DFT results

monoclinic Au1 Mg2 Zn1 (space group No. 11) by DFT (r2SCAN) → imaginary part of the dielectric constant due to interband transitions at 3 eV 8.5, imaginary part of the dielectric constant due to interband transitions at 5 eV 2.7
ZrPdPtZn (space group F-43m) by DFT (r2SCAN) → imaginary part of the dielectric constant due to interband transitions at 3 eV 11, imaginary part of the dielectric constant due to interband transitions at 5 eV 13
cubic Co3 Ga2 V3 (space group No. 224) by DFT (r2SCAN) → imaginary part of the dielectric constant due to interband transitions at 3 eV 19, imaginary part of the dielectric constant due to interband transitions at 5 eV 8.0
Cu6TiNbS8 (space group P-4m2) by DFT (r2SCAN) → imaginary part of the dielectric constant due to interband transitions at 3 eV 6.7, imaginary part of the dielectric constant due to interband transitions at 5 eV 3.5
orthorhombic Ag4 Au8 Si1 (space group No. 25) by DFT (r2SCAN) → imaginary part of the dielectric constant due to interband transitions at 3 eV 5.9, imaginary part of the dielectric constant due to interband transitions at 5 eV 4.7
cubic Ba2 Li1 O6 Os1 (space group No. 225) by DFT (r2SCAN) → imaginary part of the dielectric constant due to interband transitions at 0.5 eV 2.0, imaginary part of the dielectric constant due to interband transitions at 0.75 eV 0.20, imaginary part of the dielectric constant due to interband transitions at 1 eV 0.01, imaginary part of the dielectric constant due to interband transitions at 1.25 eV 0.00, imaginary part of the dielectric constant due to interband transitions at 1.5 eV 0.00, imaginary part of the dielectric constant due to interband transitions at 2 eV 0.88
Ca3Pd3Pt (space group Cmcm) by DFT (r2SCAN) → imaginary part of the dielectric constant due to interband transitions at 0.5 eV 46, imaginary part of the dielectric constant due to interband transitions at 0.75 eV 28, imaginary part of the dielectric constant due to interband transitions at 1 eV 27, imaginary part of the dielectric constant due to interband transitions at 1.25 eV 19, imaginary part of the dielectric constant due to interband transitions at 1.5 eV 16, imaginary part of the dielectric constant due to interband transitions at 2 eV 15
orthorhombic B7 Fe2 (space group No. 55) by DFT (r2SCAN) → imaginary part of the dielectric constant due to interband transitions at 3 eV 12, imaginary part of the dielectric constant due to interband transitions at 5 eV 9.9
orthorhombic Ca2 Ge2 In3 (space group No. 65) by DFT (r2SCAN) → imaginary part of the dielectric constant due to interband transitions at 0.5 eV 75, imaginary part of the dielectric constant due to interband transitions at 0.75 eV 58, imaginary part of the dielectric constant due to interband transitions at 1 eV 34, imaginary part of the dielectric constant due to interband transitions at 1.25 eV 27, imaginary part of the dielectric constant due to interband transitions at 1.5 eV 22, imaginary part of the dielectric constant due to interband transitions at 2 eV 20
tetragonal Co1 Ga1 V2 (space group No. 123) by DFT (r2SCAN) → imaginary part of the dielectric constant due to interband transitions at 0.5 eV 79, imaginary part of the dielectric constant due to interband transitions at 0.75 eV 48, imaginary part of the dielectric constant due to interband transitions at 1 eV 34, imaginary part of the dielectric constant due to interband transitions at 1.25 eV 29, imaginary part of the dielectric constant due to interband transitions at 1.5 eV 29, imaginary part of the dielectric constant due to interband transitions at 2 eV 26
hexagonal C3 Sn1 Zr4 (space group No. 194) by DFT (r2SCAN) → imaginary part of the dielectric constant due to interband transitions at 3 eV 12, imaginary part of the dielectric constant due to interband transitions at 5 eV 10
orthorhombic Ir2 Mg2 Si1 (space group No. 71) by DFT (r2SCAN) → imaginary part of the dielectric constant due to interband transitions at 0.5 eV 41, imaginary part of the dielectric constant due to interband transitions at 0.75 eV 25, imaginary part of the dielectric constant due to interband transitions at 1 eV 13, imaginary part of the dielectric constant due to interband transitions at 1.25 eV 8.6, imaginary part of the dielectric constant due to interband transitions at 1.5 eV 12, imaginary part of the dielectric constant due to interband transitions at 2 eV 9.3
Mg2ZrZn (space group Pmmm) by DFT (r2SCAN) → imaginary part of the dielectric constant due to interband transitions at 0.5 eV 51, imaginary part of the dielectric constant due to interband transitions at 0.75 eV 36, imaginary part of the dielectric constant due to interband transitions at 1 eV 28, imaginary part of the dielectric constant due to interband transitions at 1.25 eV 19, imaginary part of the dielectric constant due to interband transitions at 1.5 eV 17, imaginary part of the dielectric constant due to interband transitions at 2 eV 12
Sc2RhAg (space group P4/mmm) by DFT (r2SCAN) → imaginary part of the dielectric constant due to interband transitions at 0.5 eV 39, imaginary part of the dielectric constant due to interband transitions at 0.75 eV 27, imaginary part of the dielectric constant due to interband transitions at 1 eV 15, imaginary part of the dielectric constant due to interband transitions at 1.25 eV 11, imaginary part of the dielectric constant due to interband transitions at 1.5 eV 10, imaginary part of the dielectric constant due to interband transitions at 2 eV 7.5
hexagonal Au2 Fe1 Zr6 (space group No. 189) by DFT (r2SCAN) → imaginary part of the dielectric constant due to interband transitions at 0.5 eV 95, imaginary part of the dielectric constant due to interband transitions at 0.75 eV 75, imaginary part of the dielectric constant due to interband transitions at 1 eV 42, imaginary part of the dielectric constant due to interband transitions at 1.25 eV 31, imaginary part of the dielectric constant due to interband transitions at 1.5 eV 25, imaginary part of the dielectric constant due to interband transitions at 2 eV 19
monoclinic Pd1 S3 Sn4 (space group No. 6) by r2SCAN+rVV10 → imaginary part of the dielectric constant due to interband transitions at 3 eV 13, imaginary part of the dielectric constant due to interband transitions at 5 eV 9.0
cubic Mn4 Sc1 Zr1 (space group No. 216) by DFT (r2SCAN) → imaginary part of the dielectric constant due to interband transitions at 0.5 eV 41, imaginary part of the dielectric constant due to interband transitions at 0.75 eV 42, imaginary part of the dielectric constant due to interband transitions at 1 eV 48, imaginary part of the dielectric constant due to interband transitions at 1.25 eV 39, imaginary part of the dielectric constant due to interband transitions at 1.5 eV 29, imaginary part of the dielectric constant due to interband transitions at 2 eV 20
orthorhombic Co4 Ga3 Mn1 (space group No. 47) by DFT (r2SCAN) → imaginary part of the dielectric constant due to interband transitions at 0.5 eV 39, imaginary part of the dielectric constant due to interband transitions at 0.75 eV 28, imaginary part of the dielectric constant due to interband transitions at 1 eV 30, imaginary part of the dielectric constant due to interband transitions at 1.25 eV 23, imaginary part of the dielectric constant due to interband transitions at 1.5 eV 25, imaginary part of the dielectric constant due to interband transitions at 2 eV 17
cubic Ag2 Cu1 Sn1 (space group No. 216) by DFT (r2SCAN) → imaginary part of the dielectric constant due to interband transitions at 0.5 eV 28, imaginary part of the dielectric constant due to interband transitions at 0.75 eV 29, imaginary part of the dielectric constant due to interband transitions at 1 eV 21, imaginary part of the dielectric constant due to interband transitions at 1.25 eV 9.2, imaginary part of the dielectric constant due to interband transitions at 1.5 eV 15, imaginary part of the dielectric constant due to interband transitions at 2 eV 27
orthorhombic Ca1 Cu6 Sn6 (space group No. 71) by DFT (r2SCAN) → imaginary part of the dielectric constant due to interband transitions at 3 eV 13, imaginary part of the dielectric constant due to interband transitions at 5 eV 6.6
hexagonal As1 Ge3 La1 Rh6 (space group No. 187) by DFT (r2SCAN) → imaginary part of the dielectric constant due to interband transitions at 3 eV 15, imaginary part of the dielectric constant due to interband transitions at 5 eV 9.7
orthorhombic Ga1 La4 Ni3 (space group No. 25) by DFT (r2SCAN) → imaginary part of the dielectric constant due to interband transitions at 0.5 eV 80, imaginary part of the dielectric constant due to interband transitions at 0.75 eV 54, imaginary part of the dielectric constant due to interband transitions at 1 eV 38, imaginary part of the dielectric constant due to interband transitions at 1.25 eV 29, imaginary part of the dielectric constant due to interband transitions at 1.5 eV 26, imaginary part of the dielectric constant due to interband transitions at 2 eV 19
BaSrNiRh (space group R3m) by r2SCAN+rVV10 → imaginary part of the dielectric constant due to interband transitions at 3 eV 10, imaginary part of the dielectric constant due to interband transitions at 5 eV 3.4
tetragonal Bi2 La4 Sn1 Te1 (space group No. 119) by r2SCAN+rVV10 → imaginary part of the dielectric constant due to interband transitions at 0.5 eV 29, imaginary part of the dielectric constant due to interband transitions at 0.75 eV 16, imaginary part of the dielectric constant due to interband transitions at 1 eV 13, imaginary part of the dielectric constant due to interband transitions at 1.25 eV 12, imaginary part of the dielectric constant due to interband transitions at 1.5 eV 11, imaginary part of the dielectric constant due to interband transitions at 2 eV 10